Computed values

We ran MACE-MPA-0+D3(BJ) (machine-learned potential) on CsSnI<sub>2</sub>Br (P4/mmm) (biaxially strained by +1.6% in the (001) plane) and found that its elastic strain energy is 3.118 meV per atom and its direction-averaged in-plane stress σ<sub>ip</sub> (positive for tension) is 0.676 GPa.

When CsRbPtI<sub>6</sub> (F-43m) is calculated with PBEsol, the ΔH<sub>f</sub> is -1.02 eV per atom.